Calculated properties

According to ωB97M-V/C-PCM//B3LYP-D4, Ge–N bond scission in GeF3-NH2 (oxidized Ge nitride surface cluster) by aqueous HF in the presence of H3O⁺ (3 additional explicit water molecules, 1 M preassociated etchant, associative pathway) (remark: this method missed its lab check) has a TS4 free energy referenced to the infinitely separated reactants (Ge–N bond rupture and H transfer, 25 °C) of 19.4 kJ mol⁻¹ and a free energy of the product complex with respect to the isolated reactants at 25 °C of -124.4 kJ mol⁻¹.
At the r2SCAN-D4/SMD//B3LYP-D4 level, the aqueous cleavage of the Ti-N bond of Ti(NH2)3-NHTi(NH2)3 (a cluster model of a nitrogen-rich nitride of Ti) by H2O2 (keeping its O-O bond) (3 additional explicit waters, etchant concentration 1 mol/L, via initial coordination of the entering group to the metal) (remark: this method missed its lab check; includes the metal's uptake of water; the metal may hold too few waters; forms with a further bridge, which can be much lower, were left out) shows a ΔG‡ of TS4 (Ti–N bond scission) measured from the separated reactants at 25 °C of -455.6 kJ mol⁻¹.